First-principles data

crystal, case, functional, remark, result
non-crystalline Al2O3 carrying 7.2 OH per nm² of surface, "C atom (in a molecule with no bond to the surface; bonded to H, 2 C and Ru; C-C 1.44 to 1.52 Å, C-Ru 2.15 Å; one of 4 alike) of intact adsorbed (benzene)(1,3-cyclohexadiene)ruthenium, coverage 0.90 per nm²", PBEsol ΔSCF on r2SCAN+rVV10 geometries, "its lab check passed, but had no case like this; one small patch, and a learned potential made the glass; the surface is metastable, as it has a lower form", "C 1s BE (vs. E_vac of the adsorbate-free surface, one-point calibration to experiment) 288.75 eV"
"4H-SiC(0001), with one OH on each top Si atom", "recoil ejection of C from the surface, kick along the outward normal to the C atom, which has 4 C-Si bonds to the surface and lies 2.67 Å below the highest atom, 0.98 nm² cell at 0 K", HSE06 on r2SCAN geometries, not checked against measurements, single-point removal energy of neutral C with no geometry optimization 13.72 eV
[Ba(C6H6O7)(H2O)8] in water, "distorted bicapped square antiprismatic, singlet, ligand bound by 1 alcohol OH and 1 carboxyl O, protonated at carboxyl O and coordinated alcohol O; ligand, in any protonation state: citrate", B3LYP-D4/C-PCM with no outer waters, -, harmonic wavenumber of the highest-frequency mode 3852 cm-1
clean Ta(110), "ordered monolayer of the carboxylic acid C12H22O2 (R-COOH → RCOO* + ½ H2, R = undec-10-enyl), 5.21 molecules per nm², 2 per cell", r2SCAN+rVV10 on rev-vdW-DF2 geometries, not checked against measurements, substrate work function before coating 5.00 eV